Relaxed structures from a DFT study of interstitial C near the interface of Al2O3 on 4H-SiC(0001)

They can include metastable forms and reference structures, such as a clean host or a free molecule. Learned potentials proposed many of the starting structures, and made any amorphous part.

A periodic cell (Al100C151H8O162Si150), relaxed in HSE06:
571
Lattice="10.6706 11.0892 0 -11.5242 11.0892 0 0.2194 0.2714 24.2736" pbc="T T T"
C -3.358 11.875 0.13
C 7.732 11.869 0.124
C -0.803 3.054 0.229
C -3.8 3.735 0.222
C -4.625 6.646 0.233
C 0.424 8.197 0.226
C -5.524 9.616 0.188
C 5.571 9.616 0.172
C 2.575 10.483 0.247
C -1.212 14.163 0.222
C -4.225 14.822 0.219
C -7.261 15.508 0.172
C 3.842 15.523 0.187
C -5.069 17.729 0.237
C -0.006 19.286 0.212
C -2.866 19.98 0.249
C 0.041 0.068 0.288
C -7.681 7.504 0.282
C 3.421 7.49 0.316
C -2.431 8.903 0.255
C -8.523 10.46 0.279
C -0.381 11.17 0.286
C -6.362 12.592 0.327
C 4.734 12.601 0.319
C 2.206 2.313 0.36
C 1.262 5.187 0.388
C -1.652 5.963 0.438
C 1.773 13.426 0.37
C 0.846 16.321 0.369
C -2.084 17.057 0.432
Si -2.513 2.502 0.799
Si 4.725 6.147 0.793
Si -6.37 6.183 0.777
Si -4.215 8.391 0.797
Si 6.877 8.385 0.792
Si -5.05 11.342 0.812
Si 6.043 11.346 0.805
Si -2.93 13.599 0.797
Si 0.444 1.821 0.873
Si -3.381 5.437 0.912
Si 1.655 6.966 0.895
Si -7.189 9.196 0.91
Si 3.908 9.214 0.881
Si -10.237 9.883 0.892
Si 0.863 9.892 0.881
Si -2.107 10.67 0.859
Si 8.984 10.663 0.854
Si 0.019 12.922 0.882
Si -5.929 14.342 0.852
Si 5.166 14.352 0.851
Si -3.811 16.524 0.91
Si 1.263 18.096 0.873
Si 2.621 4.025 1.003
Si -1.202 7.688 0.994
Si -8.047 12.143 0.99
Si 3.048 12.159 0.978
Si 2.194 15.141 1.006
Si -1.625 18.776 0.991
Si -0.421 4.71 1.066
Si -0.834 15.82 1.057
C -2.514 2.507 2.73
C -6.372 6.217 2.713
C 4.723 6.206 2.715
C -4.201 8.429 2.717
C 6.892 8.427 2.711
C -5.064 11.374 2.731
C 6.028 11.373 2.723
C -2.934 13.601 2.728
C 0.48 1.788 2.772
C -3.378 5.46 2.796
C 1.733 6.949 2.784
C -1.229 7.695 2.848
C -7.217 9.194 2.783
C 3.874 9.194 2.76
C -10.194 9.913 2.781
C 0.907 9.917 2.774
C -2.083 10.658 2.757
C 9.009 10.653 2.753
C -8.062 12.133 2.833
C 3.033 12.139 2.823
C 0.054 12.884 2.777
C -5.932 14.346 2.756
C 5.163 14.349 2.755
C -3.804 16.549 2.794
C 1.312 18.048 2.778
C -1.655 18.785 2.845
C 2.608 4.006 2.851
C -0.397 4.724 2.895
C 2.179 15.108 2.851
C -0.817 15.821 2.887
Si -1.24 1.29 3.391
Si -2.117 4.22 3.44
Si -5.091 4.987 3.393
Si 3.034 5.739 3.421
Si -2.949 7.193 3.411
Si -5.921 7.939 3.362
Si 5.172 7.937 3.353
Si -8.92 8.681 3.415
Si 2.174 8.68 3.407
Si -0.807 9.431 3.417
Si -3.789 10.151 3.38
Si 7.304 10.151 3.375
Si -6.762 10.899 3.417
Si 4.33 10.899 3.407
Si -9.779 11.635 3.419
Si 1.319 11.639 3.417
Si -1.664 12.382 3.395
Si -4.64 13.105 3.368
Si 6.451 13.105 3.367
Si -7.621 13.863 3.439
Si 3.474 13.87 3.435
Si -2.538 15.313 3.435
Si -5.515 16.07 3.395
Si 2.61 16.841 3.419
Si -3.376 18.282 3.407
Si -1.236 20.519 3.418
Si 0.898 3.495 3.461
Si 0.041 6.462 3.468
Si 0.473 14.591 3.461
Si -0.377 17.558 3.462
C -1.235 1.292 5.292
C 0.904 3.499 5.336
C -2.101 4.235 5.323
C 3.036 5.732 5.311
C 0.049 6.462 5.34
C -2.947 7.202 5.302
C -5.926 7.941 5.271
C 5.167 7.94 5.264
C 2.182 8.677 5.3
C -0.804 9.431 5.304
C -3.792 10.154 5.279
C 7.302 10.153 5.275
C -6.776 10.898 5.302
C 4.318 10.897 5.294
C -9.772 11.636 5.307
C 1.326 11.637 5.305
C -1.66 12.383 5.294
C -4.648 13.111 5.276
C 6.446 13.109 5.274
C -7.628 13.858 5.32
C 3.468 13.859 5.316
C 0.478 14.591 5.335
C -2.524 15.326 5.319
C -5.511 16.077 5.29
C 5.586 16.078 5.29
C 2.611 16.824 5.31
C -0.376 17.554 5.336
C -3.375 18.291 5.298
C 1.755 19.768 5.306
C -1.233 20.52 5.304
Si 0.473 1.774 5.937
Si 2.613 4.002 5.94
Si -0.386 4.732 5.946
Si -3.377 5.479 5.926
Si 4.744 6.223 5.923
Si 1.757 6.956 5.945
Si -1.238 7.704 5.929
Si -4.225 8.435 5.919
Si 6.87 8.434 5.914
Si -7.204 9.172 5.923
Si 3.891 9.171 5.918
Si 0.904 9.911 5.929
Si -2.09 10.658 5.918
Si 9.004 10.657 5.916
Si -5.07 11.386 5.914
Si 6.025 11.385 5.91
Si -8.061 12.129 5.927
Si 3.036 12.13 5.923
Si 0.047 12.865 5.936
Si -2.95 13.604 5.927
Si 8.145 13.601 5.927
Si -5.917 14.351 5.921
Si 5.179 14.352 5.919
Si 2.188 15.095 5.938
Si -0.811 15.824 5.944
Si -3.802 16.568 5.923
Si 4.318 17.313 5.925
Si 1.331 18.047 5.946
Si -1.665 18.792 5.926
Si 0.476 20.999 5.931
C 0.479 1.774 7.819
C 2.614 4.002 7.824
C -0.382 4.734 7.827
C -3.364 5.487 7.806
C 4.746 6.224 7.812
C 1.758 6.949 7.828
C -1.234 7.707 7.805
C -4.228 8.437 7.806
C 6.868 8.435 7.801
C -7.209 9.174 7.816
C 3.887 9.174 7.813
C 0.909 9.904 7.813
C -2.092 10.659 7.802
C 9.004 10.659 7.8
C -5.079 11.385 7.798
C 6.017 11.383 7.796
C -8.062 12.132 7.808
C 3.037 12.132 7.806
C 0.054 12.864 7.819
C -2.954 13.606 7.814
C 8.143 13.605 7.814
C -5.913 14.357 7.807
C 5.185 14.358 7.806
C 2.189 15.091 7.822
C -0.808 15.824 7.825
C -3.791 16.575 7.803
C 4.321 17.313 7.813
C 1.331 18.038 7.827
C -1.662 18.795 7.801
C 0.481 20.992 7.813
Si -0.816 3.001 8.435
Si -1.659 5.988 8.444
Si -2.522 8.933 8.438
Si 8.574 8.932 8.433
Si 2.61 10.414 8.45
Si -0.375 11.132 8.432
Si -3.385 11.878 8.438
Si 7.711 11.878 8.438
Si -6.349 12.629 8.423
Si 4.749 12.629 8.422
Si -9.333 13.365 8.448
Si 1.766 13.365 8.446
Si -1.242 14.09 8.434
Si -7.198 15.585 8.439
Si 3.901 15.585 8.438
Si -2.087 17.076 8.44
Si 0.045 19.266 8.447
Si -0.803 22.22 8.431
Si 1.328 5.224 8.461
Si -4.639 6.711 8.454
Si 3.463 7.451 8.453
Si 0.473 8.178 8.451
Si -5.503 9.662 8.457
Si 5.594 9.661 8.454
Si -8.489 10.413 8.45
Si -4.212 14.867 8.454
Si 6.886 14.867 8.454
Si 0.902 16.313 8.459
Si -5.066 17.799 8.451
Si 3.037 18.54 8.453
C -0.827 2.989 10.313
C -1.64 6.007 10.315
C -4.633 6.708 10.337
C 3.454 7.446 10.349
C 0.483 8.167 10.344
C -2.526 8.942 10.314
C 8.57 8.941 10.309
C -0.37 11.119 10.313
C -3.408 11.873 10.332
C 7.689 11.874 10.333
C -6.349 12.644 10.293
C 4.751 12.644 10.293
C -1.255 14.077 10.312
C -7.196 15.58 10.333
C 3.904 15.579 10.331
C -2.068 17.093 10.309
C -5.059 17.795 10.334
C 3.027 18.535 10.348
C 0.055 19.253 10.339
C -0.798 22.207 10.312
C 1.328 5.208 10.367
C -5.514 9.657 10.362
C 5.583 9.655 10.358
C -8.489 10.428 10.354
C 2.61 10.429 10.355
C -9.327 13.373 10.357
C 1.773 13.372 10.355
C -4.202 14.891 10.369
C 6.9 14.893 10.369
C 0.901 16.295 10.363
Si 0.472 1.763 10.896
Si 2.627 4.007 10.948
Si -0.411 4.729 10.939
Si 4.763 6.223 10.939
Si 0.907 9.886 10.95
Si -2.1 10.66 10.902
Si 8.997 10.659 10.901
Si 0.047 12.853 10.896
Si -2.971 13.595 10.895
Si 8.129 13.596 10.896
Si -5.901 14.358 10.918
Si 5.201 14.359 10.914
Si 2.202 15.095 10.944
Si -0.838 15.817 10.935
Si 4.336 17.312 10.939
Si 0.478 20.971 10.945
Si -3.311 5.551 11.034
Si 1.752 6.925 10.967
Si -1.24 7.729 10.959
Si -4.224 8.426 10.995
Si 6.873 8.424 10.99
Si -7.223 9.168 10.953
Si 3.875 9.168 10.953
Si -5.123 11.386 10.974
Si 5.974 11.382 10.975
Si -8.035 12.159 10.957
Si 3.065 12.161 10.959
Si -3.738 16.637 11.029
Si 1.325 18.011 10.963
Si -1.668 18.815 10.951
H 0.492 1.716 12.371
H 4.735 6.198 12.429
H 0.072 12.806 12.37
H 4.306 17.285 12.429
O -0.521 4.664 12.522
O -2.02 10.742 12.535
O 9.08 10.742 12.533
O -0.952 15.753 12.517
O 2.786 4.027 12.63
O 1.839 6.883 12.63
O -1.347 7.911 12.612
O -4.184 8.296 12.592
O 6.913 8.292 12.587
O -7.347 9.261 12.604
O 3.747 9.261 12.607
O 0.89 9.692 12.594
O -5.351 11.437 12.603
O 5.745 11.422 12.601
O -7.889 12.254 12.633
O 3.216 12.258 12.636
O -3.089 13.533 12.556
O 8.02 13.537 12.559
O -5.909 14.288 12.59
O 5.203 14.291 12.586
O 2.366 15.113 12.624
O 1.41 17.966 12.625
O -1.775 18.994 12.602
O 0.458 20.77 12.588
O -3.099 5.729 12.659
O -3.525 16.809 12.655
Al -6.852 10.835 13.469
Al 4.245 10.834 13.471
Al 3.621 14.017 13.547
Al -3.405 18.525 13.543
Al -2.982 7.437 13.552
Al -7.495 14.009 13.556
Al -1.716 4.103 13.674
Al 2.023 8.499 13.669
Al -0.934 9.448 13.684
Al -1.964 12.138 13.745
Al 9.147 12.141 13.74
Al -4.616 13.46 13.749
Al -2.158 15.189 13.659
Al 1.586 19.583 13.665
Al -1.349 20.531 13.676
Al 6.496 13.476 13.756
Al 2.555 5.429 13.938
Al 2.132 16.516 13.926
O -0.757 2.618 14.145
O -1.194 13.706 14.127
O -0.633 11.124 14.415
O 10.486 11.124 14.399
O -3.337 3.79 14.587
O -2.392 8.912 14.616
O -8.38 10.148 14.59
O 2.73 10.144 14.603
O -3.57 12.124 14.598
O 7.54 12.132 14.593
O -6.381 13.053 14.634
O 4.734 13.073 14.637
O -3.778 14.869 14.58
O -2.814 20.002 14.602
O 3.935 4.405 14.735
O 2.873 7.093 14.729
O 3.519 15.5 14.721
O 2.453 18.179 14.718
O 0.492 8.818 14.781
O 0.054 19.865 14.768
Al 1.078 11.026 14.875
Al -10.004 11.056 14.875
O 1.584 12.742 14.892
O -9.497 12.768 14.891
O 1.274 4.558 14.972
O 0.848 15.633 14.951
Al 0.714 2.81 15.072
O -1.308 5.222 15.064
O -5.949 10.473 15.129
O 5.144 10.506 15.146
Al 0.279 13.882 15.053
O -1.746 16.306 15.05
O -3.451 6.829 15.241
O -3.878 17.917 15.227
Al -3.116 5.152 15.73
Al -3.557 16.236 15.712
Al -4.418 11.19 15.776
Al 6.695 11.203 15.772
Al 0.156 5.498 16.003
Al -0.274 16.575 15.971
Al -7.277 9.625 16.056
Al 3.823 9.634 16.071
Al -2.937 8.393 16.223
Al -6.788 12.478 16.242
Al 4.329 12.474 16.239
Al -3.354 19.483 16.207
Al -7.091 15.491 16.427
Al 4.026 15.493 16.409
Al 2.838 7.177 16.489
Al 2.419 18.26 16.475
O 0.973 6.92 16.614
Al 0.379 8.644 16.612
O -10.516 10.682 16.619
O 0.582 10.681 16.633
O -0.578 13.493 16.632
O 0.554 17.981 16.616
Al -0.045 19.713 16.593
O -0.121 2.419 16.658
O -6.567 8.017 16.821
O 4.538 8.022 16.801
O -8.788 8.889 16.839
O -5.303 15.47 16.759
O 5.813 15.476 16.759
O 2.324 8.901 16.879
O -3.729 10.026 16.894
O 7.392 10.034 16.876
O -5.128 12.477 16.889
O 5.988 12.488 16.893
O -7.629 11.127 17.012
O 3.482 11.136 17.043
O -7.481 13.869 17.137
O 3.627 13.876 17.119
O -1.805 19.557 17.145
O -1.387 8.472 17.165
O -2.188 5.095 17.328
O 3.25 5.553 17.287
O -2.642 16.162 17.312
O 2.83 16.634 17.259
Al 0.243 0.957 17.569
Al -0.197 12.05 17.558
O -0.083 15.803 17.631
O 0.366 4.739 17.671
O -3.799 7.461 17.716
Al -4.679 14.042 17.69
Al 6.435 14.052 17.7
Al -1.494 14.67 17.748
O -4.213 18.559 17.691
Al -1.038 3.597 17.779
Al -9.175 10.447 17.85
Al 1.919 10.472 17.873
O -2.999 13.72 18.085
O 8.118 13.745 18.095
Al -5.465 7.789 18.199
Al 5.651 7.812 18.168
Al -2.441 6.504 18.372
O -9.673 12.178 18.381
O 1.411 12.225 18.366
Al 1.448 16.278 18.405
Al -2.891 17.567 18.358
Al 1.898 5.181 18.475
O -1.434 11.242 18.548
O 9.655 11.253 18.541
O 0.593 9.08 18.627
Al -8.248 13.2 18.582
Al 2.849 13.231 18.562
O 0.155 20.155 18.623
Al -3.967 10.316 18.682
Al 7.156 10.343 18.66
O 5.566 9.519 18.84
O -5.545 9.485 18.89
Al -1.188 9.084 18.993
Al -1.623 20.152 18.969
O 2.376 3.546 19.209
O -0.903 13.729 19.238
O 1.946 14.668 19.197
O -0.458 2.642 19.265
O -8.398 9.987 19.34
O -1.262 7.258 19.441
O 2.677 10.098 19.4
Al -2.374 12.561 19.402
Al 8.731 12.574 19.404
O -5.36 14.537 19.36
O 5.752 14.572 19.365
O -1.729 18.338 19.429
O -5.731 6.47 19.515
O 5.413 6.474 19.462
O 6.959 11.92 19.543
O -6.916 12.265 19.46
O 4.186 12.326 19.457
O -2.899 9.316 19.619
O 8.199 9.323 19.604
Al 4.33 10.514 19.612
O -4.152 11.904 19.553
O 1.739 6.462 19.744
Al -6.791 10.461 19.674
O 1.258 17.536 19.683
O -2.952 5.536 19.775
Al 1.797 8.426 19.825
O -3.391 16.592 19.759
Al 1.357 19.512 19.834
Al -4.608 5.137 19.949
Al -5.047 16.189 19.946
Al 0.578 13.949 20.106
Al 1.016 2.874 20.154
Al -5.586 13.111 20.445
O 3.466 8.201 20.48
Al 5.484 13.167 20.459
O -7.714 8.129 20.609
Al -1.653 6.304 20.946
Al 4.369 6.824 20.911
Al -2.138 17.393 20.936
O -0.889 9.707 20.969
O 1.081 12.486 21.048
O -1.316 20.791 20.97
Al -6.667 6.893 21.059
O -10.01 12.467 21.064
O 0.688 4.229 21.206
O -1.905 12.251 21.205
O 9.185 12.255 21.211
O 0.249 15.282 21.197
O 3.594 5.265 21.394
Al -2.579 9.193 21.421
Al 8.516 9.188 21.404
O -6.594 10.322 21.44
O 4.569 10.395 21.387
Al 1.06 16.917 21.427
O 1.38 9.128 21.485
Al -0.367 11.362 21.495
Al 10.722 11.361 21.495
O 0.944 20.158 21.523
Al 1.557 5.893 21.559
O -7.06 13.554 21.623
O 3.983 13.677 21.608
O 2.986 16.577 21.609
O -2.82 7.408 21.722
O -0.541 17.942 21.738
O -3.347 18.501 21.682
O -4.654 5.154 21.786
O -0.088 6.859 21.783
O -4.301 13.429 21.789
O 6.768 13.431 21.797
O -5.06 16.218 21.781
O -5.372 7.878 21.863
Al 3.053 9.471 21.897
O -1.861 4.694 22.024
O 5.536 7.821 21.964
Al -8.071 9.314 22.048
O 7.266 10.348 21.968
O -3.834 10.362 21.975
O -2.282 15.798 22.024
Al -8.52 12.499 22.131
Al 2.545 12.584 22.127
Al -3.262 12.032 22.386
Al 7.821 12.031 22.379
Al -3.447 3.961 22.529
Al 0.008 8.548 22.524
Al -5.351 9.597 22.494
Al 5.744 9.603 22.474
Al -3.859 15.043 22.525
Al -0.444 19.626 22.531
Al -4.213 6.79 22.578
Al -7.522 15.099 22.58
Al 3.509 15.181 22.626
Al -4.719 17.859 22.575
Al -0.272 4.193 22.736
O 2.629 7.026 22.656
Al -0.69 15.317 22.739
O 2.777 11.02 23.019
O -7.568 8.047 23.145
O -1.737 9.155 23.135
O -8.345 10.936 23.054
O -11.156 11.377 23.149
O -0.032 11.423 23.147
O -2.185 20.193 23.125
C 3.259 7.97 23.223
O -8.876 13.874 23.186
O 2.168 13.94 23.193
O 0.784 16.373 23.229
O 1.198 5.154 23.277
H -6.167 12.853 23.507
H 4.929 12.872 23.499
H -1.373 6.281 23.625
H -1.812 17.377 23.619
